Calculated properties

α-GaN, platinum in an interstitial position, M_tot = 0 μ_B at q = +2, M_tot = 1 μ_B at q = +1; r2SCAN meta-GGA (remark: this method missed its lab check); (2+/+) double donor level above the valence band 0.19 eV; (2+/+) double donor level below the conduction band 2.17 eV
substitutional nitrogen on the sulfur sublattice of an unsupported 2H-MoS₂ monolayer at 2% tensile biaxial strain; dielectric-dependent range-separated hybrid r2SCAN (remark: such values missed their lab check); (+/0) donor level above the valence band 0.22 eV; (+/0) donor level below the conduction band 2.02 eV; ε(+1/0) − E_vac -6.29 eV; (0/−) acceptor level above the valence band 1.24 eV; (0/−) acceptor level below the conduction band 1.00 eV; ε(0/-1) − E_vac -5.26 eV
α-Al₂O₃ (space group R3̄c), zirconium at the aluminum position; HSE06 hybrid DFT (remark: less sure for a partly filled d or f shell; a charge may not be stable; the host's gap may be too narrow; this method missed its lab check); (−/2−) double acceptor level above the valence band 8.00 eV; (−/2−) double acceptor level below the conduction band 0.11 eV
monoclinic ZrO2 (space group P21/c), In on Zr's site, net spin 2 μB at charge +1 and 1 μB at charge 0; HSE06 hybrid DFT (remark: the same atoms are lower as another defect; the host itself traps this carrier about as well); (+/0) donor level above the valence band 0.45 eV; (+/0) donor level below the conduction band 4.84 eV
4H-SiC, magnesium at the silicon position, at the k site of Si, total magnetic moment 1 μ_B for q = -1 and 0 μ_B for q = -2; HSE06 hybrid DFT; (−/2−) double acceptor level above the valence band 1.15 eV; (−/2−) double acceptor level below the conduction band 1.99 eV
w-AlN, yttrium at the aluminum position, charge-state-specific ground-state geometry; DD-r2SCAN (remark: not checked against measurements); (+/0) donor level above the valence band 0.61 eV; pressure coefficient of ε(+1/0) − EV 1 meV/GPa; pressure derivative of the (+1/0) level depth below the conduction-band minimum 43 meV/GPa
C substituting for S in free-standing monolayer 1T-SnS₂; r2SCAN+rVV10 (remark: such values missed their lab check); (0/−) acceptor level above the valence band 1.37 eV; (0/−) acceptor level below the conduction band 0.59 eV; ε(0/-1) − E_vac -5.75 eV
HfO2 (space group Pca21), P on O's site, on the 4a site with 3 Hf + 1 O neighbours at a mean 2.21 Å; DD-RSH-CAM (remark: an unsure finite-size correction; this method missed its lab check); (7+/3+) transition level above the valence band 3.36 eV; (7+/3+) transition level below the conduction band 3.74 eV